Simulation summary

GGA-PBEsol predicts that Pt4S3O [I-42m] has a formation energy of -0.40 eV per atom. MACE-MPA-0 (machine-learned potential) gives intermetallic V2PdCu [P4/mmm] a volume per atom of 13.5 A^3/atom. DFT-LDA predicts that TaNb5N6 [P-62m] has a formation energy of -1.58 eV per atom. HSE gives Ag2GeTeO6 [R3] (at the lattice parameters of Ag2SiTeO6) a mean NN distance of 1.980 Å and a mean bond length between the Ge site and its 6 nearest neighbours of 1.881 Å.